Simulation summary

rev-vdW-DF2 predicts that the reaction IrCl(CO)3(g) + 1/2 H2(g) → Ir(s) + 3 CO(g) + HCl(g) (remark: this method missed its lab check, putting depositions too far uphill) has an electronic energy of reaction of 1.93 eV, a reaction free energy at 200 °C with each gas at 1 bar of 0.15 eV, a reaction free energy at 300 °C with each gas at 1 bar of -0.19 eV and a reaction free energy at 400 °C with each gas at 1 bar of -0.52 eV.